First-principles data

| Compound | Symmetry | Case | Functional | Electronic density of states near the Fermi level (within about 0.2 eV) [states/eV per atom] | Energy relative to the unstrained structure [meV per atom] | Uniaxial stress σ (positive in tension) [GPa] |
|---|---|---|---|---|---|---|
| Cr2Mo2C3 | C2/m | uniaxial strain ε = +1.5% along [010] | PBEsol | 0.672 | 2.474 | 4.969 |